* CO2_ads on iridium (211): rev-vdW-DF2 ΔZPE of adsorption -0.01 eV, net charge of the adsorbed species by Bader analysis -0.53 e, ΔΦ upon adsorption (1 adsorbate per 1.09 nm²) 0.63 eV, highest harmonic vibrational frequency of the adsorbate 1643 cm^-1
* TiI3(ads) on Si-terminated TiSi2(111), C54 phase: rev-vdW-DF2 ΔZPE of adsorption 0.01 eV, net charge of the adsorbed species by Bader analysis -0.18 e, ΔΦ upon adsorption (1 adsorbate per 1.36 nm²) 0.10 eV, highest harmonic vibrational frequency of the adsorbate 206 cm^-1
* HCOOH_ads on ruthenium (10-15): rev-vdW-DF2 (remark: some starts fell apart, so it may be short-lived) ΔZPE of adsorption 0.01 eV, net charge of the adsorbed species by Bader analysis -0.44 e, ΔΦ upon adsorption (1 adsorbate per 1.35 nm²) -0.16 eV, highest harmonic vibrational frequency of the adsorbate 3537 cm^-1
* AlH2I/RuAl(100) (Al-terminated): rev-vdW-DF2 ΔZPE of adsorption 0.08 eV, net charge of the adsorbed species by Bader analysis -0.43 e, ΔΦ upon adsorption (1 adsorbate per 1.07 nm²) 0.60 eV, highest harmonic vibrational frequency of the adsorbate 1369 cm^-1
* WOF4_ads on tungsten (110): rev-vdW-DF2 ΔZPE of adsorption -0.01 eV, net charge of the adsorbed species by Bader analysis -1.52 e, ΔΦ upon adsorption (1 adsorbate per 1.14 nm²) 0.81 eV, highest harmonic vibrational frequency of the adsorbate 696 cm^-1
* CH3F/RuSi(110) (CsCl-type, Ru/Si-terminated): rev-vdW-DF2 ΔZPE of adsorption 0.02 eV, net charge of the adsorbed species by Bader analysis -0.03 e, ΔΦ upon adsorption (1 adsorbate per 0.97 nm²) -0.58 eV, highest harmonic vibrational frequency of the adsorbate 3047 cm^-1
* TiCl3 adsorbed on Si-terminated TiSi(210) (axes b < c < a): rev-vdW-DF2 ΔZPE of adsorption 0.03 eV, net charge of the adsorbed species by Bader analysis -0.46 e, ΔΦ upon adsorption (1 adsorbate per 0.97 nm²) 0.12 eV, highest harmonic vibrational frequency of the adsorbate 358 cm^-1
* CO(ads) on β-Mo2N(001) (Mo/N-term.): rev-vdW-DF2 ΔZPE of adsorption 0.04 eV, net charge of the adsorbed species by Bader analysis -1.09 e, ΔΦ upon adsorption (1 adsorbate per 1.08 nm²) 0.35 eV, highest harmonic vibrational frequency of the adsorbate 1281 cm^-1
* HN(CH3)2_ads on rhodium (111): rev-vdW-DF2 ΔZPE of adsorption 0.06 eV, net charge of the adsorbed species by Bader analysis 0.17 e, ΔΦ upon adsorption (1 adsorbate per 1.01 nm²) -1.13 eV, highest harmonic vibrational frequency of the adsorbate 3299 cm^-1
* MoO2F2 adsorbed on Mo(111): rev-vdW-DF2 ΔZPE of adsorption 0.01 eV, net charge of the adsorbed species by Bader analysis -2.17 e, ΔΦ upon adsorption (1 adsorbate per 1.2 nm²) 0.41 eV, highest harmonic vibrational frequency of the adsorbate 539 cm^-1
* HCN/t-WSi2(112) (Si-terminated): rev-vdW-DF2 (remark: the surface itself rearranges) ΔZPE of adsorption 0.09 eV, net charge of the adsorbed species by Bader analysis -2.13 e, ΔΦ upon adsorption (1 adsorbate per 1.24 nm²) -0.17 eV, highest harmonic vibrational frequency of the adsorbate 3027 cm^-1
* Ti(CH3)Cl3* on N/Ti-terminated TiN(100): rev-vdW-DF2 ΔZPE of adsorption 0.04 eV, net charge of the adsorbed species by Bader analysis -0.83 e, ΔΦ upon adsorption (1 adsorbate per 1.07 nm²) 0.98 eV, highest harmonic vibrational frequency of the adsorbate 3004 cm^-1
* MoCl5 adsorbed on Si-terminated Mo5Si3(110): rev-vdW-DF2 ΔZPE of adsorption 0.04 eV, net charge of the adsorbed species by Bader analysis -1.64 e, ΔΦ upon adsorption (1 adsorbate per 1.01 nm²) 0.52 eV, highest harmonic vibrational frequency of the adsorbate 341 cm^-1
* cyclo[CH(SiI3)CHCHCHCH] adsorbate on the Si-terminated (111) surface of CoSi2: rev-vdW-DF2 ΔZPE of adsorption 0.01 eV, net charge of the adsorbed species by Bader analysis -0.97 e, ΔΦ upon adsorption (1 adsorbate per 1.12 nm²) -0.28 eV, highest harmonic vibrational frequency of the adsorbate 3108 cm^-1
* SiHCl3* on the Si-terminated RhSi(011) surface (MnP structure type, axes b < a < c): rev-vdW-DF2 ΔZPE of adsorption -0.01 eV, net charge of the adsorbed species by Bader analysis -0.04 e, ΔΦ upon adsorption (1 adsorbate per 1.58 nm²) 0.01 eV, highest harmonic vibrational frequency of the adsorbate 1976 cm^-1
* SiF2 bound to the silicon-terminated (10-11) face of hexagonal-phase MoSi2: rev-vdW-DF2 ΔZPE of adsorption 0.06 eV, net charge of the adsorbed species by Bader analysis -0.09 e, ΔΦ upon adsorption (1 adsorbate per 1.07 nm²) 0.26 eV, highest harmonic vibrational frequency of the adsorbate 843 cm^-1
* H2/Al3Ta(110) (Al-terminated): rev-vdW-DF2 ΔZPE of adsorption 0.03 eV, net charge of the adsorbed species by Bader analysis -0.02 e, ΔΦ upon adsorption (1 adsorbate per 1.4 nm²) -0.01 eV, highest harmonic vibrational frequency of the adsorbate 4256 cm^-1
* CH3CH(CH3)NCHCHNH* on Ni/Si-terminated NiSi(111): rev-vdW-DF2 (remark: the surface itself rearranges) ΔZPE of adsorption 0.06 eV, net charge of the adsorbed species by Bader analysis -2.50 e, ΔΦ upon adsorption (1 adsorbate per 1.16 nm²) -0.93 eV, highest harmonic vibrational frequency of the adsorbate 3343 cm^-1
* Al(CH3)Cl2* on Al/Rh-terminated RhAl(110): rev-vdW-DF2 (remark: some starts fell apart, so it may be short-lived) ΔZPE of adsorption 0 eV, net charge of the adsorbed species by Bader analysis -0.05 e, ΔΦ upon adsorption (1 adsorbate per 1.01 nm²) 0.02 eV, highest harmonic vibrational frequency of the adsorbate 3020 cm^-1
* CH3N(CH3)CH2C(CH3)O adsorbed on Ni-terminated δ-Ni2Si(100) (axes b < a < c): rev-vdW-DF2 ΔZPE of adsorption 0.08 eV, net charge of the adsorbed species by Bader analysis -0.23 e, ΔΦ upon adsorption (1 adsorbate per 1.05 nm²) -0.98 eV, highest harmonic vibrational frequency of the adsorbate 3081 cm^-1
* adsorbed Al(CH3CH(CH2)CH3)F2 on the mixed Al–Ir-terminated (110) facet of IrAl: rev-vdW-DF2 ΔZPE of adsorption 0.01 eV, net charge of the adsorbed species by Bader analysis -0.30 e, ΔΦ upon adsorption (1 adsorbate per 1.02 nm²) -0.14 eV, highest harmonic vibrational frequency of the adsorbate 3001 cm^-1
* HMe-amd adsorbed on Al-terminated θ-CuAl2(001), HMe-amd: N,N'-dimethylacetamidine: rev-vdW-DF2 ΔZPE of adsorption 0.06 eV, net charge of the adsorbed species by Bader analysis -1.67 e, ΔΦ upon adsorption (1 adsorbate per 1.46 nm²) -0.74 eV, highest harmonic vibrational frequency of the adsorbate 3282 cm^-1
* Co(CO)3(NO)* on Al/Co-terminated CoAl(110): rev-vdW-DF2 (remark: some starts fell apart, so it may be short-lived) ΔZPE of adsorption -0.05 eV, net charge of the adsorbed species by Bader analysis -2.07 e, ΔΦ upon adsorption (1 adsorbate per 0.91 nm²) 0.64 eV, highest harmonic vibrational frequency of the adsorbate 2020 cm^-1
* SiBr2I2/NbSi2(10-12) (Si-terminated): rev-vdW-DF2 ΔZPE of adsorption 0.01 eV, net charge of the adsorbed species by Bader analysis -0.08 e, ΔΦ upon adsorption (1 adsorbate per 1.53 nm²) -0.34 eV, highest harmonic vibrational frequency of the adsorbate 443 cm^-1